Calculated properties

Formula; Symmetry; System; Functional; Remark; Result
vacancy-compensated Zr-doped ZnO in the layered hexagonal phase, kept flat, with 4.17% Zr and 4.17% vacancies per cation site; -; zero stress, one Zn44Zr2O48 special quasirandom structure (SQS); r²SCAN+rVV10; -; "effective coordination number of Zn 4.3; mean bond length of Zn 2.018 Å; effective coordination number of Zr 4.5; mean bond length of Zr 2.017 Å; effective coordination number of O 4.2; mean bond length of O 2.019 Å"
HF adsorbed on Ru(0001) precovered with 11.8 F per nm²; -; 1.02 nm² cell; optB88-vdW//rev-vdW-DF2; "the same calculation in rev-vdW-DF2 missed its lab check on clean surfaces; an adsorbed state may be short-lived"; adsorption energy (negative if bound) -0.66 eV
Rh; #225; randomly distributed substitutional Re on Rh sites, defect-to-lattice-site ratio 12.0:100; PBEsol; -; "typical distance from Re to the nearest Re 2.69 Å; typical distance from Re to the nearest Rh 2.63 Å; typical distance from Rh to the nearest Rh 2.65 Å"
AlTi2C; #194; Mn+1AXn (MAX) phase, pulled along [10-10], remaining stress components fully relaxed; PBEsol; -; "true tensile stress (at 1% tensile strain) 2.89 GPa; true tensile stress (at 2.5% tensile strain) 7.00 GPa; true tensile stress (at 5% tensile strain) 13.2 GPa; true tensile stress (at 7.5% tensile strain) 18.5 GPa; true tensile stress (at 10% tensile strain) 22.9 GPa; true tensile stress (at 12.5% tensile strain) 26.3 GPa"
monoclinic ZrO2; #14; Sc-Nb pair (ScZr–NbZr), charge +1, spin 1/2, about C1 symmetry, nucleus: Zr with 7 O at 2.06 to 2.26 Å, 2.26 Å from the atom with the most spin; r²SCAN on HSE06 geometries; "a lower, rearranged state exists; the isotropic part lacks core polarization; in a test radical the isotropic part was over 25% off the all-electron value"; axial ⁹¹Zr hyperfine coupling b (A∥ = a + 2b) 0.37 MHz
Si–Si bond cleavage in the silicon cluster model SiH3-SiH3 by NH2O⁻ in aqueous solution; -; 3 added explicit waters, c(etchant) = 1 mol/L, along the associative path; ωB97M-V/SMD//B3LYP-D4; "this method missed its lab check; no saddle was found, so a constrained structure stands in for it"; Gibbs energy of the first transition state relative to the separated reactants (Si-O forms, 25 °C) 22.4 kJ/mol
amorphous-phase Si4O5N2; -; reaction Si-N + HBr → Si-Br + H-N of one molecule with one Si-N bond, one representative scissile bond of 1.73 Å making angles of 107° and 129° at N, first shells: 2 O and 2 N around the attacked Si, 3 Si around the leaving N; transition-state theory on r²SCAN+rVV10; "not checked against measurements; a learned potential made the glass; the highest of 2 saddles; the attacked bond doesn't fully break; no tunnelling or back reaction"; log10 of the prefactor in s⁻¹ (including the zero-point term, 900 °C) 12.1
gaseous SnH2F; -; name: fluorodihydridotin; binary-encounter-Bethe (BEB) theory on G0W0 levels//ωB97X-D3(BJ); not checked against measurements; "total electron-impact ionization cross section at 10 eV 0.0859 Å²; total electron-impact ionization cross section at 12 eV 0.315 Å²; total electron-impact ionization cross section at 15 eV 0.951 Å²; total electron-impact ionization cross section at 20 eV 2.30 Å²; total electron-impact ionization cross section at 30 eV 4.14 Å²; total electron-impact ionization cross section at 50 eV 5.51 Å²"
reaction Sc(acac)3* → Sc(CH3C(O)CHC(CH2)O)(acac)2* + H* on Al/Sc-terminated Al3Sc(111) precovered with 1.5 acac per nm²; -; 2.03 nm² cell, acac: acetylacetonate; harmonic transition-state theory on r²SCAN+rVV10//rev-vdW-DF2; "the same calculation in rev-vdW-DF2 missed its lab check on clean surfaces' barriers; the barrier may be too high, as the path starts above the reactants' lowest state; the layer rearranges into a higher form than its reference, and a lower one may exist; may be too fast, as any rise to the separated fragments isn't counted"; "log10 of the forward rate constant in s⁻¹ (200 °C) 1.7; log10 of the forward rate constant in s⁻¹ (300 °C) 3.7; log10 of the forward rate constant in s⁻¹ (400 °C) 5.1; log10 of the reaction probability per collision from the gas (300 °C, if the layer doesn't block it) 0.0"
Ni(CH2CHCH2)2 + SiH3N(CH3)2 → Ni(CH2CHCH2)(N(CH3)2) + SiH3CH2CHCH2 (ligand exchange, gas phase); -; -; PBE0-D3(BJ)//ωB97X-D3(BJ) (ωB97X-V for some structures); not checked against measurements; transition-state enthalpy at 298 K (relative to the separated reactants, singlet path, step 2 of 2) 93.2 kJ/mol
VSi2; #180; freestanding 1.13 nm thick membrane with (10-10) surface orientation, made, 17 atomic layers, symmetric Si termination, as-cut d12 = 0.64 Å to the subsurface Si layer, T = 300 K, I ∥ [0001]; RPBE on rescaled r²SCAN geometries; "not checked against measurements; functionals differ widely on its moments"; "ballistic conductance per width 4.14 G₀/nm; ballistic conductance per cross-sectional area 0.280 ×10¹⁵ S/m²; ratio to the bulk's ballistic conductance per area 0.676; ratio to the bulk's conductivity (at the same constant relaxation time) 0.287; share of the ballistic conductance in the majority spin channel 49 %"
4H-SiC; -; vacancy-Sc pair (VC–ScSi), on a hexagonal C lattice site and a quasi-cubic Si lattice site, total spin moment 1 μB in the 0 charge state and 0 μB in the -1 charge state; HSE06; the spin is unsure; "transition level above valence band (0/-1) 2.03 eV; transition level below conduction band (0/-1) 1.11 eV"
gas-phase dissociative electron attachment e⁻ + InMe2(OAc) → InMe2⁻ + OAc; -; -; CCSD(T)//ωB97X-D3(BJ); not checked against measurements; thermochemical threshold energy at 0 K 3.39 eV
α-GaN; -; Mn-Ca pair (MnGa–CaGa), spin state with total moment 4 μB for defect charge -1 and 5 μB for defect charge -2; r2SCAN; the pair isn't bound at some charges; "mass-weighted displacement ΔQ between the charge states (-1/-2) 1.49 amu^½ Å; largest displacement of an atom between the charge states (-1/-2) 0.19 Å"
amorphous In-Ga-Zn-O (In:Ga:Zn = 5:1:6); -; "O atom (neighbours Ga at 1.86 Å (which has 3 O), Zn at 1.96 Å (4 O), Zn at 2.02 Å (5 O), Zn at 2.03 Å (5 O); 2.9 Å from the defect) at an O vacancy (charge 0; the missing O was bonded to 1 In, 1 Ga and 2 Zn; nearest metals Ga at 1.4 Å, Zn at 1.6 Å, Zn at 1.7 Å, In at 2.7 Å and Zn at 3.3 Å), 1 eV smearing, energy calibration from the experimental ZnO peak position"; r²SCAN with half a core hole; "such values missed their lab check; a learned potential made the glass"; "onset of the O K-edge absorption (where the cross-section reaches 0.25 Mb) 532.19 eV; centroid of the O K-edge absorption (over 528 to 548 eV) 538.95 eV; peak energy of the O K-edge absorption (the only peak) 537.6 eV"
amorphous Ga-Zn mixed oxide with a molar Ga-to-Zn ratio of 2:1; -; "O atom (bonded to 2 Ga and 1 Zn; 3.94 Å from the defect) at interstitial H (charge +1; as a hydroxyl; nearest metals Ga at 2.4 Å, Zn at 2.5 Å, Ga at 2.6 Å, Ga at 3.0 Å and Ga at 3.1 Å)"; r2SCAN; "such values missed their lab check; a learned potential made the glass"; "quadrupole coupling C_Q of ¹⁷O 4.90 MHz; field-gradient asymmetry η 0.69"
Si dangling bond backed by three C near the nitrided SiO2/4H-SiC interface on the polar faces; -; 0.7 Å into the 4H-SiC from interface 1, the Si face, (0001), of 4H-SiC against nitrided SiO2, total charge 0, reaction: Si• + NH3 → Si-NH2 + H; RPBE; "one path at one site in one model; the bonds that change differ from those named; not checked against measurements"; "energy of the transition state relative to the neutral dangling bond alone and NH3 in the gas 1.44 eV; energy of the final state relative to the neutral dangling bond alone and NH3 in the gas 1.41 eV"
breakdown of Ru(C2H5)Cl(CO)3 already adsorbed on Al/Ru-terminated RuAl(110) into RuCl(CO)3* and C2H5*; -; -; harmonic transition-state theory on RPBE//rev-vdW-DF2; a ligand is bound by another atom than usual; "log10 of the forward rate constant in s⁻¹ (200 °C) -4.4; log10 of the forward rate constant in s⁻¹ (300 °C) -1.3; log10 of the forward rate constant in s⁻¹ (400 °C) 0.9"
gaseous Ti(OtBu)4; -; name: tetrakis(tert-butoxo)titanium; B2GP-PLYP-D3(BJ)//ωB97X-D3(BJ); not checked against measurements; "vertical ionization energy 9.01 eV; adiabatic ionization energy 8.33 eV; adiabatic electron affinity 0.27 eV; anion vertical detachment energy 0.96 eV"
In2O3 with an amorphous structure; -; "O atom (bonded to 4 In; 2.59 Å from the defect) at an O vacancy holding one H (charge +1; as H on metal; the missing O was bonded to 4 In; nearest metals In at 2.3 Å, In at 2.4 Å, In at 2.5 Å, In at 2.5 Å and In at 3.0 Å)"; r2SCAN; "such values missed their lab check; a learned potential made the glass"; "quadrupole coupling C_Q of ¹⁷O -3.18 MHz; field-gradient asymmetry η 0.32"
reaction cyclo[C(CH3)CH2CH2CHCH]* → MeCpH* + H* on Si-terminated ZrSi2(021) (axes c < a < b); -; MeCpH: 1-methylcyclopentadiene; rev-vdW-DF2; not checked against measurements; reaction energy (each species adsorbed separately) -0.13 eV
Ta diffusion along the Σ11 (113)[1-10] symmetric tilt grain boundary in fcc Ir; -; -; r2SCAN; this method missed its lab check; "migration barrier of the pair of substitutional Ta and a vacancy on Ir sites (along [1-10]) 1.43 eV; migration barrier of the pair of substitutional Ta and a vacancy on Ir sites (along [33-2]) 2.64 eV"
TiTaN2; I41/amd; In migration by the interstitial mechanism, an ordered alloy; r2SCAN; -; "Bader charge of In (at the transition state) 0.86 e; magnetic moment of In (at the transition state) 0 μB; relaxation volume (at the transition state) 31.5 Å³; shortest In-N distance (at the transition state) 2.04 Å; shortest In-Ti distance (at the transition state) 2.32 Å"
gaseous Rh(OH)2Cl; -; -; PW6B95-D3(BJ)//ωB97X-D3(BJ); -; energy of the triplet relative to the singlet 17.9 kJ/mol